DFT results

Crystal & System & Method & Remark & Result \\
\hline
*HCHO → *CH2 + *O on CH2CHCH2*-precovered Ru(0001), 2.9 CH2CHCH2* nm⁻² & A = 1.02 nm² & optB88-vdW//rev-vdW-DF2 & the same calculation in rev-vdW-DF2 missed its lab check on clean surfaces' barriers & transition-state energy relative to the adsorbed reactant 0.72 eV; activation energy of the reverse reaction from the separately adsorbed products 1.76 eV; ΔΔE_TS (covered − clean, each vs. gas phase) -0.12 eV \\
elementary step HCOOH* → HCOO* + H* on Mo(110) precovered with 2.3 cyclopentadienyl groups per nm² & A = 1.75 nm² & optB88-vdW//rev-vdW-DF2 & the same calculation in rev-vdW-DF2 missed its lab check on clean surfaces' barriers & transition-state energy relative to the adsorbed reactant 0.61 eV \\
(CH3)2NNH2(ads) → N(CH3)2(ads) + NH2(ads) on Cp-precovered Ir(111) (1.9 (Cp) per nm²) & A = 1.61 nm² & optB88-vdW//rev-vdW-DF2 & the same calculation in rev-vdW-DF2 missed its lab check on clean surfaces' barriers; the layer has a lower arrangement that the search missed & transition-state energy relative to the adsorbed reactant 0.28 eV \\
the reaction Rh(acac)(cod)* → Rh(cod)* + acac* on Rh(111) precovered with 7.6 O per nm² & 1.57 nm² cell, acac: acetylacetonate, cod: 1,5-cyclooctadiene & RPBE//rev-vdW-DF2 & the layer rearranges into a higher form than its reference, and a lower one may exist; the layer has a lower arrangement that the search missed; the search may have missed a lower arrangement of the layer; the reactant is unbound in this method, so this means little & transition-state energy relative to the adsorbed reactant 1.27 eV \\
SiH3CH3* → CH3* + SiH3* on Co/Si-terminated CoSi2(110) & - & rev-vdW-DF2 & this method missed its lab check; it probably has a faster way to split; only an estimate, as no saddle converged & transition-state energy relative to the adsorbed reactant 0.63 eV; ETS relative to the gas-phase reactant 0.33 eV \\
fluorine abstraction from adsorbed Al(CH3CH(CH2)CH3)3F by the aluminum/ruthenium-terminated (110) face of RuAl to leave Al(CH3CH(CH2)CH3)3 and F on the surface & - & r2SCAN+rVV10//rev-vdW-DF2 & the same calculation in rev-vdW-DF2 missed its lab check; the slab's lower magnetic state isn't used & transition-state energy relative to the adsorbed reactant 0.39 eV \\
reaction cyclo[C(CH2CH3)CH2CH2CHCH]* → EtCpH* + H* on Al-terminated NiAl(100) & EtCpH: 1-ethylcyclopentadiene & rev-vdW-DF2 & this method missed its lab check; the barrier may be too low, as DFT didn't follow the whole path & transition-state energy relative to the adsorbed reactant 0.86 eV \\
Al(CH3)3_ads → Al(CH3)2_ads + CH3_ads on the Al/Rh-terminated (110) face of RhAl (areal density of preadsorbed Rh = 15.8 nm⁻²) & A = 1.01 nm² & rev-vdW-DF2 & this method missed its lab check on clean surfaces' barriers; a bond is so stretched that an adsorbate may be little more than its pieces; an adsorbed state may be short-lived; it may split as it lands; only an estimate, as no saddle converged; further bonds break past the saddle & transition-state energy relative to the adsorbed reactant 0.10 eV \\
MoBr3(ads) → MoBr2(ads) + Br(ads) on hexagonal MoSi2(10-11) (Si termination) & - & r2SCAN+rVV10//rev-vdW-DF2 & the same calculation in rev-vdW-DF2 missed its lab check; the surface itself rearranges & transition-state energy relative to the adsorbed reactant 0.39 eV \\
reaction Ni(iPr-amd)2* → Ni(iPr-amd)* + iPr-amd* on Ni/Si-terminated NiSi(111) precovered with 2.6 H per nm² & 1.54 nm² cell, iPr-amd: N,N'-diisopropylacetamidinate & RPBE//rev-vdW-DF2 & the layer rearranges into a higher form than its reference, and a lower one may exist & transition-state energy relative to the adsorbed reactant 0.01 eV \\
reaction Ti(N(CH3)2)4* → Ti(CH3NCH2)(N(CH3)2)3* + H* on Si-terminated C54-TiSi2(111) precovered with 5.5 I per nm² & A = 1.82 nm² & r2SCAN+rVV10//rev-vdW-DF2 & the same calculation in rev-vdW-DF2 missed its lab check on clean surfaces' barriers; the barrier may be too high, as the path starts above the reactants' lowest state & transition-state energy relative to the adsorbed reactant 0.76 eV \\
reaction Al(N(CH3)2)2* → Al(N(CH3)2)* + N(CH3)2* on Al-terminated θ-CuAl2(001) precovered with 13.7 O per nm² & A = 1.46 nm² & rev-vdW-DF2 & this method missed its lab check on clean surfaces' barriers; the surface itself rearranges; the layer rearranges into a lower form than its reference; the layer has a lower arrangement that the search missed; the saddle has no imaginary mode on a rigid slab; counts from the reactant's rearranged layer; may include a further rebuilding of the surface & transition-state energy relative to the adsorbed reactant 0.18 eV \\
Al(dmap)Cl2(ads) → AlCl2(ads) + dmap(ads) on Al-terminated Ni2Al3(10-11) & dmap: 1-dimethylamino-2-propoxide & r2SCAN+rVV10//rev-vdW-DF2 & the same calculation in rev-vdW-DF2 missed its lab check; DFT didn't follow the whole path & transition-state energy relative to the adsorbed reactant 1.36 eV; ETS relative to the gas-phase reactant -0.84 eV \\
the reaction SiH2Cl2* → SiHCl2* + H* on Si-terminated NiSi2(111) precovered with 5.2 CH2CHCH2 per nm² & 1.15 nm² cell & RPBE//rev-vdW-DF2 & the surface itself rearranges; the layer has a lower arrangement that the search missed; the barrier may be too high, as the path starts above the reactants' lowest state; the layer rearranges into a higher form than its reference, and a lower one may exist; the search may have missed a lower arrangement of the layer; the reactant is unbound in this method, so this means little & transition-state energy relative to the adsorbed reactant 2.81 eV \\